Calculated properties

## reduced-density amorphous InGaZnO₄ (ρ = 5.53 g cm⁻³), O atom (bonded to 3 In; 2.77 Å from the defect) at an O vacancy holding two H (charge +2; as one H on metal and a hydroxyl; the missing O was bonded to 1 In, 1 Ga and 1 Zn; nearest metals Zn at 1.9 Å, In at 2.1 Å, Ga at 2.7 Å, Zn at 3.4 Å and Zn at 3.4 Å)
r²SCAN results
remark: such values missed their lab check; a learned potential made the glass
C_Q(¹⁷O): 4.38 MHz
electric field gradient asymmetry parameter: 0.52